[r²SCAN+rVV10] SnNaN (space group P6_3mc): density-of-states mass of the electrons = 0.22 mₑ, electron mass in the lightest direction = 0.22 mₑ, electron mass in the heaviest direction = 0.24 mₑ, electrons' distance to the next band at their edge = 1.49 eV, density-of-states mass of the holes = 6.94 mₑ, hole mass in the lightest direction = 0.52 mₑ
[r²SCAN+rVV10] wolframite-type scandium tantalate: density-of-states mass of the electrons = 5.43 mₑ, electron mass in the lightest direction = 2.02 mₑ, electron mass in the heaviest direction = 2.77 mₑ, electrons' distance to the next band at their edge = 0.02 eV, density-of-states mass of the holes = 7.746 mₑ, hole mass in the lightest direction = 2.583 mₑ
[r²SCAN+rVV10] MnK2Te2 (space group Ibam): density-of-states mass of the electrons = 5.05 mₑ, electron mass in the lightest direction = 3.72 mₑ, electron mass in the heaviest direction = 8.88 mₑ, electrons' distance to the next band at their edge = 0.10 eV, density-of-states mass of the holes = 6.95 mₑ, hole mass in the lightest direction = 2.00 mₑ
[r2SCAN] SnPt2Sc2Te (space group P-4m2): density-of-states mass of the electrons = 1.63 mₑ, electron mass in the lightest direction = 0.55 mₑ, electron mass in the heaviest direction = 9.66 mₑ, electrons' distance to the next band at their edge = 0.05 eV, density-of-states mass of the holes = 1.30 mₑ, hole mass in the lightest direction = 0.42 mₑ
[r2SCAN] Mn2Ba2SbAsF2 (space group P4/nmm): density-of-states mass of the electrons = 4.15 mₑ, electron mass in the lightest direction = 1.91 mₑ, electrons' distance to the next band at their edge = 0.00 eV, density-of-states mass of the holes = 2.25 mₑ, hole mass in the lightest direction = 0.38 mₑ, holes' distance to the next band at their edge = 0.00 eV
[r2SCAN] delafossite ScAgO2: density-of-states mass of the electrons = 0.79 mₑ, electron mass in the lightest direction = 0.31 mₑ, electron mass in the heaviest direction = 1.33 mₑ, electrons' distance to the next band at their edge = 2.15 eV, density-of-states mass of the holes = 4.05 mₑ, hole mass in the lightest direction = 0.82 mₑ
[r²SCAN+rVV10] SiS2-type beryllium iodide: density-of-states mass of the electrons = 1.45 mₑ, electron mass in the lightest direction = 0.69 mₑ, electron mass in the heaviest direction = 1.43 mₑ, electrons' distance to the next band at their edge = 0.65 eV, density-of-states mass of the holes = 6.67 mₑ, hole mass in the lightest direction = 1.54 mₑ
[r²SCAN+rVV10] BaHfS3 (space group Pnma): density-of-states mass of the electrons = 0.47 mₑ, electron mass in the lightest direction = 0.25 mₑ, electron mass in the heaviest direction = 0.57 mₑ, electrons' distance to the next band at their edge = 0.07 eV, density-of-states mass of the holes = 1.95 mₑ, hole mass in the lightest direction = 1.38 mₑ